Simulation summary

At the DFT-r2SCAN level, Au4 Mg1 Sn2 Sr1 (R-3m, rhombohedral) shows a states at Fermi level with spin-orbit coupling of 0.33 per eV per atom.
At the DFT-r2SCAN level, Ta3 Ti2 W2 (C2/m, monoclinic) shows a states at Fermi level with spin-orbit coupling of 1.15 per eV per atom and a cohesive energy with spin-orbit coupling of 6.71 eV/atom.
According to r2SCAN+rVV10, Np1 Te2 (P4/nmm, tetragonal) has a states at Fermi level with spin-orbit coupling of 0.21 per eV per atom.
According to DFT-r2SCAN, Al3 Au3 Y1 (P2_1/m, monoclinic) has a states at Fermi level with spin-orbit coupling of 0.36 per eV per atom.
At the DFT-r2SCAN level, Ta4NiP (P4/mcc) shows a states at Fermi level with spin-orbit coupling of 0.70 per eV per atom and a cohesive energy with spin-orbit coupling of 6.85 eV/atom.
According to DFT-r2SCAN, Nb2AlSb3 (P-4m2) has a states at Fermi level with spin-orbit coupling of 0.19 per eV per atom.
According to DFT-r2SCAN, Pt1 Rh6 Sn1 (C2/m, monoclinic) has a states at Fermi level with spin-orbit coupling of 1.40 per eV per atom.
At the DFT-r2SCAN level, Bi1 Co1 La4 Sn1 (Cmcm, orthorhombic) shows a states at Fermi level with spin-orbit coupling of 0.49 per eV per atom.
At the DFT-r2SCAN level, Hf1 Y7 (Fm-3m, cubic) shows a states at Fermi level with spin-orbit coupling of 1.23 per eV per atom and a cohesive energy with spin-orbit coupling of 4.17 eV/atom.
At the DFT-r2SCAN level, Ba2 Cu4 Ge3 Sn1 (P-4m2, tetragonal) shows a states at Fermi level with spin-orbit coupling of 0.45 per eV per atom.
At the DFT-r2SCAN level, Al3 Pt1 U2 (P6_3/mmc, hexagonal) shows a states at Fermi level with spin-orbit coupling of 1.13 per eV per atom.
At the DFT-r2SCAN level, HfV2Ni4As4 (Pm) shows a states at Fermi level with spin-orbit coupling of 0.35 per eV per atom.
At the DFT-r2SCAN level, Mg2TiIr5Si2 (P4/mbm) shows a states at Fermi level with spin-orbit coupling of 0.25 per eV per atom and a cohesive energy with spin-orbit coupling of 5.59 eV/atom.
According to DFT-r2SCAN, Sc3Mn2PtGe3 (Amm2) has a states at Fermi level with spin-orbit coupling of 0.38 per eV per atom.
According to DFT-r2SCAN, Au1 Ca2 Pt1 (P2_1/m, monoclinic) has a states at Fermi level with spin-orbit coupling of 0.36 per eV per atom.
According to DFT-r2SCAN, Co3 Ta1 (R-3m, rhombohedral) has a states at Fermi level with spin-orbit coupling of 0.75 per eV per atom and a cohesive energy with spin-orbit coupling of 5.44 eV/atom.
At the DFT-r2SCAN level, Au2 In2 Sr1 (Pnma, orthorhombic) shows a states at Fermi level with spin-orbit coupling of 0.42 per eV per atom.
At the DFT-r2SCAN level, Hf2Co2Ni5 (C2/m) shows a states at Fermi level with spin-orbit coupling of 0.65 per eV per atom and a cohesive energy with spin-orbit coupling of 5.27 eV/atom.
At the DFT-r2SCAN level, Au2 Ge4 Sr3 (C2/m, monoclinic) shows a states at Fermi level with spin-orbit coupling of 0.39 per eV per atom.
According to DFT-r2SCAN, Zr2CoPt (Amm2) has a states at Fermi level with spin-orbit coupling of 0.70 per eV per atom and a cohesive energy with spin-orbit coupling of 5.93 eV/atom.
At the DFT-r2SCAN level, V2W3Mo2 (C2/m) shows a states at Fermi level with spin-orbit coupling of 0.46 per eV per atom.
According to DFT-r2SCAN, Cu2 Pt5 Y2 Zn1 (P4/mbm, tetragonal) has a states at Fermi level with spin-orbit coupling of 0.35 per eV per atom and a cohesive energy with spin-orbit coupling of 5.12 eV/atom.
According to DFT-r2SCAN, C1 Sb1 Ti2 (P6_3/mmc, hexagonal) has a states at Fermi level with spin-orbit coupling of 0.65 per eV per atom.
According to DFT-r2SCAN, Cs4 O17 Pa3 Si4 (C2/m, monoclinic) has a states at Fermi level with spin-orbit coupling of 0.39 per eV per atom.
According to DFT-r2SCAN, Ag2 Mg2 Sn1 (P4/mbm, tetragonal) has a states at Fermi level with spin-orbit coupling of 0.31 per eV per atom.
According to DFT-r2SCAN, Ir2CrSi (I4/mmm) has a states at Fermi level with spin-orbit coupling of 0.27 per eV per atom and a cohesive energy with spin-orbit coupling of 5.70 eV/atom.
At the r2SCAN+rVV10 level, Li1 Rb1 Se3 U1 (P2_1/m, monoclinic) shows a states at Fermi level with spin-orbit coupling of 0.45 per eV per atom.
According to DFT-r2SCAN, Pt1 Rh5 Ta6 (Immm, orthorhombic) has a states at Fermi level with spin-orbit coupling of 0.66 per eV per atom and a cohesive energy with spin-orbit coupling of 6.92 eV/atom.
According to DFT-r2SCAN, Cd2 F9 Rb3 Tl1 (P-3m1, trigonal) has a states at Fermi level with spin-orbit coupling of 0.18 per eV per atom.
At the r2SCAN+U level, Ag2Ni2SbO6 (C2/m) shows a states at Fermi level with spin-orbit coupling of 0.31 per eV per atom.
At the DFT-r2SCAN level, Hf1 N1 Zr3 (Pm-3m, cubic) shows a states at Fermi level with spin-orbit coupling of 0.87 per eV per atom and a cohesive energy with spin-orbit coupling of 6.30 eV/atom.
According to r2SCAN+rVV10, As1 Te2 (P2_1, monoclinic) has a states at Fermi level with spin-orbit coupling of 0.02 per eV per atom.